Calculations on Hg₃VTe₂F₆ in C2/m with HSE06 yield a largest magnitude of the magnetisation integrated over one V-centred atomic sphere of 0.79 μ_B. Calculations on K₇O₂I₃ in Cmmm with r2SCAN+rVV10 yield a c-axis hole effective mass of 0.72 m₀ and a hole effective mass along the a axis of 6.5 m₀. Calculations on V5MnRu4 in P4/mmm with r2SCAN yield a shear elastic modulus of 102 GPa, a Young's modulus of 260 GPa, a negative ratio of transverse to axial strain of 0.28, a mass density of 8.87 g/cc, a bulk modulus −V(∂P/∂V) of 195 GPa and a universal anisotropic index of 0.00. With r2SCAN, we obtain for the Pt-In compound PtIn in C2/m a per-atom electron population of the occupied Pt(5d) states of 9.1, a centroid of the occupied Pt 5d PDOS (E_F = 0) of -3.40 eV, a per-atom electron population of the occupied In(5s) states of 1.1, a centroid of the occupied In 5s PDOS (E_F = 0) of -6.38 eV, a per-atom electron population of the occupied In(5p) states of 2.0 and a centroid of the occupied In 5p PDOS (E_F = 0) of -4.10 eV.